Calculated properties

With RPBE on r2SCAN geometries, we obtain for Sb impurity in CoSi$_{2}$ (cobalt disilicide) [Fm-3m] (element-rich limits at μ$_{i}$ = μ$_{i}$(pure element) or where a vacancy formation energy reaches zero, other compounds neglected) (remark: not checked against measurements; a lower, disordered structure isn't counted; this route is in doubt) an activation energy for interstitial diffusion at equilibrium under Co-rich conditions, referenced to the most stable site of 4.61 eV and an activation energy for interstitial diffusion at equilibrium under Si-rich conditions, referenced to the most stable site of 3.99 eV.

Calculations on the reaction O-Ni(iPr-amd)* + H2 → O-NiH* + HiPr-amd (co-reactant's ligand exchange; following O-H* + Ni(iPr-amd)2 → O-Ni(iPr-amd)* + HiPr-amd; the grafted Ni is bonded to one O and one OH of the surface; iPr-amd = N,N'-diisopropylacetamidinato) on α-cristobalite SiO$_{2}$(101) with single silanols (one OH per surface Si) at 4.9 per nm² (slab model with a 1.63 nm² lateral cell) with r2SCAN+rVV10 (remark: the reference surface isn't in its lowest form; the reference surface relaxed to a lower form; the surface has already gained unpaired spins) yield a ΔZPE_ads before reaction of 0.05 eV.

Calculations on a defect pair of a S-for-C substitution and a Si antisite on the C site in 4H-silicon carbide [P6$_{3}$mc] (4H polytype, charge +2, on the C site with 4 Si at 1.89 Å, atom: Si with 4 Si at 2.13 to 2.16 Å, part of the defect) with r2SCAN ΔSCF (remark: such values missed their lab check; the frozen core may make Si's shifts 10 to 20% too large) yield a Si 2p XPS chemical shift vs. the mean of all silicon sites in the defect-free crystal of -2.24 eV, an initial-state contribution to the Si 2p core-level shift relative to the average over Si sites in the perfect crystal of -1.94 eV and a final-state contribution to the Si 2p core-level shift relative to the average over Si sites in the perfect crystal of -0.30 eV.

With DFT-HSE06, we obtain for V_Ga near the interface of Al$_{2}$SiO$_{5}$ with the (0001) face of GaN (1.5 Å deep in GaN from interface 2, the N-polar (000-1) face of GaN in contact with Al$_{2}$SiO$_{5}$, 4-fold N coordinated) (remark: one site in one model; not converged with the cell's size; this method missed its lab check) a spacing of the (q/q−1) and (q+1/q) charge transition levels, U_eff = ε(q/q−1) − ε(q+1/q), at q = -2 of 0.94 eV.

Calculations on a short-circuited Mo(110)/Hf$_{0.5}$Zr$_{0.5}$O$_{2}$(001)/Mo(110) capacitor with a polar Pca2_1 film (8 cation planes thick, ordered alloy, bcc Mo strained to fit the film, abrupt single-domain model, polarization counted from cubic fluorite, with W in place of all the outermost cations and 1 O added for each outermost cation at its top interface, polarized away from the top interface) with RPBE on r2SCAN+rVV10 geometries (remark: not checked against measurements; the film became distorted at an interface) yield a change in conduction band offset at the top electrode relative to the stoichiometric interface of 0.77 eV.

With DFT-HSE06, we obtain for a defect pair of a F-for-O substitution and a Si-for-La substitution in A-lanthanum oxide (charge +1, spin 1/2, on the O site with 6 La at a mean 2.73 Å, about C1 symmetry, nucleus: O with 4 La at 2.32 to 2.43 Å, 4.57 Å from the atom with the most spin) (remark: this charge is never the stable one; the cell is far too small for this state) a smallest-magnitude principal value of the ¹⁷O hyperfine tensor of 1.53 MHz, a ¹⁷O A-tensor eigenvalue of intermediate magnitude of 1.76 MHz, a ¹⁷O HFC principal value A$_{ii}$ (greatest in magnitude) of -11.2 MHz and a core contribution to the ¹⁷O Fermi contact term of 3.04 MHz.

Calculations on the band of the antisymmetric C-H stretch of CH3 bonded to N (mixed with the antisymmetric C-H stretch of CH3 bonded to C; the higher in wavenumber of 2 such; 2 modes per cell) at the reacting site after the step Si-H* + Mo(NtBu)2(NMe2)2 → Si-Mo(NtBu)2(NMe2)* + HNMe2 on dimerized Si(100) slab (2×1 reconstruction, one terminal H per dimer atom) (computational cell 1.2 nm² in area) with r2SCAN+rVV10 (remark: the product may have lower forms) yield a mean harmonic wavenumber weighted by IR intensity of 3109 cm-1, a 0→1 transition wavenumber (Morse oscillator estimate) of 2978 cm-1 and a vibrational wavenumber in the harmonic approximation with hydrogen exchanged for deuterium of 2302 cm-1.

With transition-state theory with Eckart tunneling on ωB97M-V//ωB97X-D3(BJ), we obtain for the gas-phase ligand exchange Ru(Me-amd)2(CO)2 + SiH2I2 → Ru(Me-amd)I(CO)2 + SiH2IN(C(CH3)(NCH3))(CH3) (Me-amd: N,N'-dimethylacetamidinate) (remark: not checked against measurements; overstated, as the saddle lies below the reactants) a log10 of the high-pressure-limit rate constant (cm³ molecule⁻¹ s⁻¹) at 100 °C of -15.6, a log10 of the high-pressure-limit rate constant (cm³ molecule⁻¹ s⁻¹) at 200 °C of -15.9, a log10 of the high-pressure-limit rate constant (cm³ molecule⁻¹ s⁻¹) at 300 °C of -16.1 and a log10 of the high-pressure-limit rate constant (cm³ molecule⁻¹ s⁻¹) at 400 °C of -16.2.